Within MS2, AlCo3 (Pm-3m) (remark: doubtful: it includes the strain energy of another functional's geometry) is found to have an enthalpy of mixing ΔH_mix with respect to pure Fm-3m aluminum and Fm-3m cobalt of -242.2 meV per atom.